Calculated properties

When the (010) surface of Zr2CoS4 in Cm (3.6 Å film) is calculated with MACE-MPA-0 (machine-learned potential), the surface energy σ is 0.67 J/m2.